First-principles data

Formula; Space group; Case; Method; Vacuum work function [eV]
orthorhombic MgZrRh; Pnma, No. 62; (001) slab, 8.2-Å-thick slab; r2SCAN meta-GGA; 3.4
orthorhombic In4GeS3; Pmmn, No. 59; (100) slab, 13.9-Å-thick slab; vdW-DF3-opt2; 4.2
Sr2Ni3; -; (110)-oriented film, approximately 9 Å thick, with La on the outermost Sr sites; vdW-DF2; 3.4
Y2RhNiAl; Imm2; (100) surface, 4.1 Å film; DFT-LDA; 2.9